Compound; Case; Method; Remark; Lowest-formation-energy charge state across the whole amorphous InGa3Zn2O8 band gap [e]
Al replacing Ga near the interface of an amorphous HfO2 layer on amorphous InGa3Zn2O8; layer: amorphous InGa3Zn2O8, distance from interface 2: 0.6 Å, bonded atoms: 4 O; r2SCAN; "one site in one model; shallow levels aren't counted"; 0.00